Co(VO)2(PO4)2·4H2O (No. 2), T/K = 300 / r2SCAN+U / lattice thermal conductivity within one 100 nm grain (a): 3.5 W/(m K) / lattice thermal conductivity within one 100 nm grain (b): 3.4 W/(m K)
Cr1 O8 P2 Y1 (No. 164) / r2SCAN with spin–orbit coupling / magnetic anisotropy constant: 0.018 MJ/m³ / magnetic anisotropy energy: 0.016 meV per magnetic atom